First-principles data

Task: estimate the r²SCAN result for LiReO4 (Fd-3m) (remark: doubtful).
Answer: electron band mass 3.77 m₀

Q: What does mBJ give for Hg2Zn3S4Se (Imm2) (sheared by +4.5% between the [100] and [010] axes)?
A: The electron band mass is 0.21 m₀.

Task: estimate the LAK result for Pb2Si3C5 (P3m1).
Answer: electron band mass 0.18 m₀

Q: What does GLLB-SC give for tetragonal PbTiO3 (P4mm) (at 8 GPa) (remark: doubtful)?
A: The electron band mass is 0.89 m₀.

Q: What does PBE+D3(BJ) give for GaAlO3 (Cm)?
A: The electron band mass is 0.32 m₀.

Q: What does GGA-PBEsol give for YGaAlN3 (Cm) (+1.5% uniaxial strain along [100])?
A: The electron band mass is 0.66 m₀.

Task: estimate the PW91 result for LuNbO4 (P-4m2) (at 4 GPa) (remark: doubtful).
Answer: electron band mass 0.59 m₀

Task: estimate the r²SCAN result for ZrGeSi2O8 (C2).
Answer: electron band mass 0.62 m₀

Q: What does GGA-PBE give for Sr4SeS3 (Pm-3m)?
A: The electron band mass is 0.40 m₀.

Q: What does GGA-PBE give for GeSi2 (I-4m2) (+1% [001] uniaxial strain)?
A: The electron band mass is 0.28 m₀.

Q: What does LDA give for Sc2BiAlO6 (R3)?
A: The electron band mass is 0.91 m₀.

Task: estimate the r²SCAN result for Y2InGaO6 (R3) (at 16 GPa).
Answer: electron band mass 0.39 m₀